Calculated properties

When an O atom (bonded to 3 In and 1 Ga; 2.98 Å from the defect) at interstitial H (charge -1; as H on metal; nearest metals Zn at 1.6 Å, In at 1.9 Å, In at 3.1 Å, In at 3.3 Å and Zn at 3.5 Å) in amorphous In-Ga-Zn oxide (In:Ga:Zn = 2:1:3) is calculated with HSE06 on r2SCAN geometries (remark: such values missed their lab check; a learned potential made the glass; usually not the lowest form at this charge), the nuclear quadrupole coupling constant C_Q of ¹⁷O is 3.36 MHz.
When an O atom (bonded to 2 Ga and 1 Zn; 2.53 Å from the defect) at interstitial H (charge -1; as H on metal; nearest metals Zn at 1.7 Å, Ga at 1.7 Å, Ga at 2.6 Å, Ga at 2.6 Å and Ga at 3.3 Å) in amorphous gallium zinc oxide with an atomic Ga:Zn ratio of 5:1 is calculated with r2SCAN (remark: such values missed their lab check; a learned potential made the glass; usually not the lowest form at this charge), the nuclear quadrupole coupling constant C_Q of ¹⁷O is 5.02 MHz and the asymmetry parameter η of the electric field gradient tensor is 0.76.
We ran r2SCAN on an O atom (bonded to 3 Ga; 2.53 Å from the defect) at interstitial H (charge -1; as H on metal; nearest metals Ga at 1.7 Å, In at 1.9 Å, Ga at 2.9 Å, Ga at 3.0 Å and In at 3.5 Å) in amorphous indium gallium oxide with an atomic In:Ga ratio of 1:1 (remark: such values missed their lab check; a learned potential made the glass; usually not the lowest form at this charge) and found that its nuclear quadrupole coupling constant C_Q of ¹⁷O is 4.81 MHz and its asymmetry parameter η of the electric field gradient tensor is 0.41.
When an O atom (bonded to 3 In and 1 Ga; 3.68 Å from the defect) at interstitial H (charge -1; as H on metal; nearest metals Ga at 1.9 Å, In at 1.9 Å, Ga at 3.0 Å, Ga at 3.2 Å and Ga at 3.3 Å) in amorphous InGaZnO_x (In/Ga/Zn molar ratio 2/3/1) is calculated with LAK on r2SCAN geometries (remark: such values missed their lab check; a learned potential made the glass; usually not the lowest form at this charge; the sign means little, as η is near 1), the nuclear quadrupole coupling constant C_Q of ¹⁷O is -3.32 MHz.
We ran HSE06 on r2SCAN geometries on an O atom (bonded to 1 In and 2 Ga; 3.96 Å from the defect) at an O vacancy with one H 2.8 Å away (charge -1; as H on metal; the missing O was bonded to 3 Ga; the metals nearest to the vacant site are Ga at 1.5 Å, Ga at 1.7 Å, Ga at 2.2 Å, Ga at 3.2 Å and Ga at 3.3 Å) in amorphous In-Ga oxide (In:Ga = 1:5) (remark: such values missed their lab check; a learned potential made the glass; metals trap two of the electrons, and in HSE06 such forms are almost never as stable as charge +1) and found that its nuclear quadrupole coupling constant C_Q of ¹⁷O is 4.51 MHz.
We ran r2SCAN on an O atom (bonded to 3 In; 3.34 Å from the defect) at an O vacancy (charge +2; the missing O was bonded to 2 In and 1 Ga; nearest metals Ga at 2.0 Å, In at 2.2 Å, In at 2.5 Å, Ga at 3.3 Å and Zn at 3.6 Å) in amorphous InGaZnO_x (In/Ga/Zn molar ratio 2/1/2) (remark: such values missed their lab check; a learned potential made the glass; includes a lasting rearrangement of the glass) and found that its nuclear quadrupole coupling constant C_Q of ¹⁷O is 5.14 MHz and its asymmetry parameter η of the electric field gradient tensor is 0.45.
We ran r2SCAN on an O atom (bonded to 2 In and 1 Zn; to 2 In and 2 Zn without the defect; 3.09 Å from the defect) at an O vacancy holding one H (charge -1; as H on metal; the missing O was bonded to 2 In and 2 Zn; nearest metals Zn at 1.9 Å, In at 2.1 Å, Zn at 2.4 Å, In at 2.5 Å and Zn at 2.9 Å) in amorphous indium zinc oxide with an atomic In:Zn ratio of 1:2 (remark: such values missed their lab check; a learned potential made the glass; it may ionize in a larger cell; metals trap two of the electrons, and in HSE06 such forms are almost never as stable as charge +1; includes a lasting rearrangement of the glass; the sign means little, as η is near 1) and found that its nuclear quadrupole coupling constant C_Q of ¹⁷O is -2.90 MHz and its asymmetry parameter η of the electric field gradient tensor is 0.94.
We ran LAK on r2SCAN geometries on an O atom (bonded to 2 In, 1 Ga and 1 Zn; to 2 In and 1 Ga without the defect; 3.72 Å from the defect) at interstitial H (charge +1; as a hydroxyl; nearest metals Zn at 2.3 Å, Zn at 2.4 Å, Zn at 2.5 Å, Ga at 2.6 Å and In at 2.9 Å) in a-InGaZnO4 model prepared by cooling at 3 K/ps (remark: such values missed their lab check; a learned potential made the glass; includes a lasting rearrangement of the glass) and found that its nuclear quadrupole coupling constant C_Q of ¹⁷O is -1.43 MHz.
When an O atom (bonded to 1 In and 2 Ga at 1.84 to 2.15 Å) in amorphous InGaZnO_x (In/Ga/Zn molar ratio 3/2/1) (defect-free, melt-quenched sample 8) is calculated with r2SCAN (remark: such values missed their lab check; a learned potential made the glass), the nuclear quadrupole coupling constant C_Q of ¹⁷O is 5.48 MHz and the asymmetry parameter η of the electric field gradient tensor is 0.24.
When an O atom (bonded to 2 In and 1 Ga; 3.46 Å from the defect) at interstitial H (charge +1; as a hydroxyl; nearest metals Ga at 2.3 Å, Ga at 2.7 Å, In at 2.7 Å, Ga at 2.8 Å and Ga at 2.9 Å) in amorphous indium gallium oxide with an atomic In:Ga ratio of 1:2 is calculated with r2SCAN (remark: such values missed their lab check; a learned potential made the glass; includes a lasting rearrangement of the glass), the nuclear quadrupole coupling constant C_Q of ¹⁷O is 6.33 MHz and the asymmetry parameter η of the electric field gradient tensor is 0.13.
We ran HSE06 on r2SCAN geometries on an O atom (bonded to 2 Ga and 2 Zn; 2.74 Å from the defect) at an O vacancy holding one H (charge -1; as H on metal; the missing O was bonded to 3 Ga; nearest metals Ga at 1.7 Å, Ga at 1.8 Å, Ga at 2.2 Å, Zn at 2.9 Å and Ga at 3.1 Å) in amorphous gallium zinc oxide with an atomic Ga:Zn ratio of 2:1 (remark: such values missed their lab check; a learned potential made the glass; metals trap two of the electrons) and found that its nuclear quadrupole coupling constant C_Q of ¹⁷O is 2.62 MHz.
When an O atom (bonded to 1 In, 1 Ga and 2 Zn at 1.87 to 2.52 Å) in amorphous InGaZnO_x (In/Ga/Zn molar ratio 1/1/4) (defect-free, melt-quenched sample 6) is calculated with r2SCAN (remark: such values missed their lab check; a learned potential made the glass), the nuclear quadrupole coupling constant C_Q of ¹⁷O is 1.42 MHz and the asymmetry parameter η of the electric field gradient tensor is 0.88.
When an O atom (bonded to 2 In and 2 Zn; 2.92 Å from the defect) at an O vacancy holding one H (charge -1; as H on metal; the missing O was bonded to 3 In; nearest metals In at 1.9 Å, In at 2.2 Å, In at 2.2 Å, Zn at 3.5 Å and Zn at 3.5 Å) in amorphous InGaZnO_x (In/Ga/Zn molar ratio 3/1/2) is calculated with HSE06 on r2SCAN geometries (remark: such values missed their lab check; a learned potential made the glass; it may ionize in a larger cell; metals trap two of the electrons, and in HSE06 such forms are almost never as stable as charge +1; includes a lasting rearrangement of the glass; the sign means little, as η is near 1), the nuclear quadrupole coupling constant C_Q of ¹⁷O is 2.33 MHz.
We ran HSE06 on r2SCAN geometries on an O atom (bonded to 2 In and 1 Ga; 3.67 Å from the defect) at an O vacancy holding one H (charge -1; as H on metal; the missing O was bonded to 3 In and 1 Ga; nearest metals In at 1.9 Å, In at 2.0 Å, Ga at 2.1 Å, In at 2.7 Å and Ga at 3.7 Å) in amorphous indium gallium oxide with an atomic In:Ga ratio of 3:1 (remark: such values missed their lab check; a learned potential made the glass; it may ionize in a larger cell; metals trap two of the electrons, and in HSE06 such forms are almost never as stable as charge +1) and found that its nuclear quadrupole coupling constant C_Q of ¹⁷O is 3.64 MHz.
We ran HSE06 on r2SCAN geometries on an O atom (bonded to 2 Ga and 1 Zn at 1.84 to 2.00 Å) in amorphous gallium zinc oxide with an atomic Ga:Zn ratio of 1:1 (defect-free, melt-quenched sample 5) (remark: such values missed their lab check; a learned potential made the glass) and found that its nuclear quadrupole coupling constant C_Q of ¹⁷O is 4.50 MHz.
We ran LAK on r2SCAN geometries on an O atom (bonded to 3 In and 1 Ga; 2.99 Å from the defect) at interstitial H (charge -1; as a hydroxyl; nearest metals In at 2.4 Å, Ga at 2.4 Å, In at 2.6 Å, In at 2.6 Å and In at 3.1 Å) in amorphous In-Ga oxide (In:Ga = 2:1) (remark: such values missed their lab check; a learned potential made the glass; metals trap two of the electrons, and in HSE06 such forms are almost never as stable as charge +1; includes a lasting rearrangement of the glass) and found that its nuclear quadrupole coupling constant C_Q of ¹⁷O is -1.88 MHz.
When an O atom (bonded to 4 Zn at 1.89 to 2.18 Å) in amorphous indium zinc oxide with an atomic In:Zn ratio of 1:5 (defect-free, melt-quenched sample 4) is calculated with HSE06 on r2SCAN geometries (remark: such values missed their lab check; a learned potential made the glass), the nuclear quadrupole coupling constant C_Q of ¹⁷O is -2.22 MHz.
We ran r2SCAN on an O atom (bonded to 4 In; 2.64 Å from the defect) at an O vacancy (charge +2; the missing O was bonded to 3 In and 1 Zn; nearest metals In at 2.5 Å, In at 2.6 Å, Zn at 2.7 Å, In at 2.9 Å and In at 3.4 Å) in amorphous InGaZnO_x (In/Ga/Zn molar ratio 3/1/1) (remark: such values missed their lab check; a learned potential made the glass) and found that its nuclear quadrupole coupling constant C_Q of ¹⁷O is -1.07 MHz and its asymmetry parameter η of the electric field gradient tensor is 0.65.
When an O atom (bonded to 3 Ga; 3.61 Å from the defect) (the higher in coupling of 2 such) at interstitial H (charge -1; as a hydroxyl; nearest metals Ga at 2.4 Å, Ga at 2.6 Å, Ga at 3.0 Å, Ga at 3.4 Å and Ga at 3.4 Å) in amorphous Ga2O3 is calculated with r2SCAN (remark: such values missed their lab check; a learned potential made the glass; metals trap two of the electrons; includes a lasting rearrangement of the glass), the nuclear quadrupole coupling constant C_Q of ¹⁷O is 5.93 MHz and the asymmetry parameter η of the electric field gradient tensor is 0.20.
We ran r2SCAN on an O atom (bonded to 2 In and 2 Zn at 2.00 to 2.23 Å) in amorphous indium zinc oxide with an atomic In:Zn ratio of 1:1 (defect-free, melt-quenched sample 6) (remark: such values missed their lab check; a learned potential made the glass) and found that its nuclear quadrupole coupling constant C_Q of ¹⁷O is -1.50 MHz and its asymmetry parameter η of the electric field gradient tensor is 0.83.
When an O atom (bonded to 1 In, 2 Ga and 1 Zn; 2.65 Å from the defect) at interstitial H (charge -1; as a hydroxyl; nearest metals Ga at 2.5 Å, In at 2.7 Å, In at 2.8 Å, In at 3.2 Å and Ga at 3.2 Å) in amorphous InGaZnO_x (In/Ga/Zn molar ratio 1/4/1) is calculated with LAK on r2SCAN geometries (remark: such values missed their lab check; a learned potential made the glass; metals trap two of the electrons, and in HSE06 such forms are almost never as stable as charge +1), the nuclear quadrupole coupling constant C_Q of ¹⁷O is -3.11 MHz.
We ran LAK on r2SCAN geometries on an O atom (bonded to 1 In and 2 Ga; 3.30 Å from the defect) at an O vacancy (charge 0; the missing O was bonded to 1 In and 2 Ga; nearest metals Ga at 1.6 Å, Ga at 1.6 Å, In at 2.9 Å, Ga at 3.1 Å and Zn at 3.1 Å) in amorphous InGaZnO_x (In/Ga/Zn molar ratio 1/2/1) (remark: such values missed their lab check; a learned potential made the glass) and found that its nuclear quadrupole coupling constant C_Q of ¹⁷O is 5.58 MHz.
We ran LAK on r2SCAN geometries on an O atom (bonded to 4 In; 3.56 Å from the defect) at an O vacancy holding one H (charge +1; as H on metal; the missing O was bonded to 3 In and 1 Zn; nearest metals In at 1.8 Å, In at 2.0 Å, Zn at 2.2 Å, In at 2.4 Å and In at 3.4 Å) in amorphous indium zinc oxide with an atomic In:Zn ratio of 5:1 (remark: such values missed their lab check; a learned potential made the glass; includes a lasting rearrangement of the glass) and found that its nuclear quadrupole coupling constant C_Q of ¹⁷O is -1.14 MHz.
We ran r2SCAN on an O atom (bonded to 1 In, 1 Ga and 2 Zn; 3.26 Å from the defect) at interstitial H (charge +1; as a hydroxyl; nearest metals Ga at 2.3 Å, In at 2.5 Å, Ga at 2.8 Å, In at 2.9 Å and Zn at 3.0 Å) in amorphous InGaZnO_x (In/Ga/Zn molar ratio 5/1/3) (remark: such values missed their lab check; a learned potential made the glass; includes a lasting rearrangement of the glass) and found that its nuclear quadrupole coupling constant C_Q of ¹⁷O is -2.58 MHz and its asymmetry parameter η of the electric field gradient tensor is 0.79.
When an O atom (bonded to 3 In and 1 Zn; 2.66 Å from the defect) at interstitial H (charge +1; as a hydroxyl; nearest metals Zn at 2.4 Å, In at 2.6 Å, In at 2.7 Å, Zn at 2.9 Å and Zn at 3.0 Å) in amorphous InGaZnO_x (In/Ga/Zn molar ratio 1/1/2) is calculated with LAK on r2SCAN geometries (remark: such values missed their lab check; a learned potential made the glass), the nuclear quadrupole coupling constant C_Q of ¹⁷O is 2.41 MHz.
When an O atom (bonded to 1 Ga and 3 Zn at 1.87 to 2.06 Å) in amorphous InGaZnO_x (In/Ga/Zn molar ratio 1/3/6) (defect-free, melt-quenched sample 5) is calculated with HSE06 on r2SCAN geometries (remark: such values missed their lab check; a learned potential made the glass; the sign means little, as η is near 1), the nuclear quadrupole coupling constant C_Q of ¹⁷O is 1.92 MHz.
When an O atom (bonded to 1 Ga and 2 Zn; 3.02 Å from the defect) at an O vacancy (charge +2; the missing O was bonded to 1 Ga and 3 Zn; nearest metals Zn at 1.8 Å, Zn at 2.1 Å, Zn at 2.3 Å, Ga at 2.5 Å and Zn at 3.2 Å) in amorphous gallium zinc oxide with an atomic Ga:Zn ratio of 1:5 is calculated with LAK on r2SCAN geometries (remark: such values missed their lab check; a learned potential made the glass), the nuclear quadrupole coupling constant C_Q of ¹⁷O is 4.40 MHz.
When an O atom (bonded to 1 In and 3 Zn; 3.17 Å from the defect) at interstitial H (charge -1; as a hydroxyl; nearest metals Zn at 2.3 Å, Zn at 2.4 Å, Zn at 2.5 Å, Zn at 2.5 Å and Zn at 2.5 Å) in amorphous indium zinc oxide with an atomic In:Zn ratio of 1:3 is calculated with r2SCAN (remark: such values missed their lab check; a learned potential made the glass; it may ionize in a larger cell; metals trap two of the electrons, and in HSE06 such forms are almost never as stable as charge +1), the nuclear quadrupole coupling constant C_Q of ¹⁷O is 3.30 MHz and the asymmetry parameter η of the electric field gradient tensor is 0.49.